Simulation summary

## HfZrO4 (hafnium zirconate) in Pc, Ge(Hf), polar orthorhombic phase, Hf and Zr in alternate (001) planes, charge -1, spin 1/2, about C1 symmetry, nucleus: O with 1 Ge at 1.93 Å, 1 Hf at 2.07 Å and 1 Zr at 2.19 Å, 1.93 Å from the atom with the most spin
DFT-HSE06 results
remark: this charge is never the stable one
smallest-magnitude principal value of the ¹⁷O hyperfine tensor: -42.0 MHz
¹⁷O HFC principal value Aii (second largest in magnitude): -42.3 MHz
oxygen-17 hyperfine interaction tensor eigenvalue farthest from zero: -77.4 MHz
core-polarization contribution to the ¹⁷O isotropic hyperfine coupling constant: 8.97 MHz

## the gas-phase dissociation Ru(EtCp)Me(CO) → RuMe(CO) + EtCp
B2GP-PLYP-D3(BJ)//ωB97X-D3(BJ) results
remark: not checked against measurements
bond dissociation energy at 0 K: 4.10 eV

## cubic dysprosium sesquioxide, W(i), with the pure elements as reservoirs
DFT-HSE06 results
remark: a lower state may be missing; a hybrid suits this metal reservoir poorly; the guest's 4f shell is frozen; not checked against measurements
formation energy in the +1 charge state with the Fermi level at the valence band maximum: 2.65 eV
formation energy in the 0 charge state with the Fermi level at the valence band maximum: 6.95 eV

## isolated neutral He–Tc diatomic system, lowest electronic state found, positive if the Tc end is positive
scalar-relativistic r2SCAN results
permanent dipole moment (PDM) at R = 1.3 Å: 0.70 D
permanent dipole moment (PDM) at R = 1.4 Å: 0.59 D
permanent dipole moment (PDM) at R = 1.5 Å: 0.49 D
permanent dipole moment (PDM) at R = 1.6 Å: -2.43 D
permanent dipole moment (PDM) at R = 1.8 Å: -1.99 D
permanent dipole moment (PDM) at R = 2 Å: -1.76 D